compound & space group & case & theory & remark & result \\
\hline
AgAl7 & No. 225 & Zn_Al (next to 2 Ag and 10 Al), 1 of 28 replaced & hybrid DFT (HSE06) & - & density of electronic states g(E) within roughly 0.4 eV on either side of the Fermi level 0.326 states/eV per atom \\
NbTi3O8 & No. 8 & neutral V_Ti (site 1 of 3), 36-atom simulation cell, with respect to the elemental phases & r2SCAN+D3(BJ)-ATM & - & formation enthalpy 7.13 eV \\
SnPtS3Te & No. 156 & neutral V_Te, 24-atom simulation cell, with respect to the elemental phases & hybrid DFT (HSE06) & doubtful: it includes the strain energy of another functional's geometry & formation enthalpy -0.42 eV \\
CuB2SnO6 & P-1 & neutral O vacancy (site 2 of 3), 30-atom cell, from the pure elements & DFT-PBEsol & - & formation enthalpy 4.75 eV \\